Within HSE06 on r2SCAN geometries, an O atom (bonded to 2 In and 2 Ga at 1.97 to 2.22 Å) in a-InGaZnO4 (defect-free, melt-quenched sample 8) (remark: such values missed their lab check; a learned potential made the glass) is found to have a C_Q (e²qQ/h) of ¹⁷O of 2.11 MHz.